DFT results

hydroxylated α-Al2O3(0001), with 15.3 bridging OH per nm², reaction O-H* + CoCp2 → O-Co(C5H5)* + CpH (first ligand exchange), 1.37 nm² cell; r2SCAN+rVV10; ZPE correction to the adsorption energy of the unreacted adsorbed state: 0.02 eV
Si substituting for Co at the coincidence interface of B20 CoSi(001) with O-terminated α-quartz SiO2(0001), one antisite atom per 1.54 nm², matched at 8:7 surface cells, rotated by 0°, SiO2 strained by 2.9% and 1.8%; DFT (r2SCAN) (remark: not checked against measurements; an idealized interface, with no sites tried inside the SiO2; the partner has distorted; the host has moments that may be an artifact; the interface was relaxed in a higher electronic state; the conductor would break within itself first; the fracture surfaces are metastable; the bare oxygen-rich face may have a lower form); free-surface segregation energy of an antisite atom from a substitutional site in bulk CoSi to the CoSi fracture surface (negative if bound): -3.78 eV
gaseous GaCl2(NHtBu), name: (tert-butylamido)dichlorogallium; B2GP-PLYP-D3(BJ)//ωB97X-D3(BJ) (remark: not checked against measurements); adiabatic electron affinity: 1.11 eV; vertical photodetachment energy of the anion: 2.59 eV
one nickel atom on an unsupported 1H-WSe2 monolayer with two neighbouring selenium vacancies on the upper side; r2SCAN+rVV10 (remark: not checked against measurements); Ea for penetration of the sheet from above, from the landing site: 3.00 eV; energy barrier for penetration through the sheet from below, measured from the landing site: 1.30 eV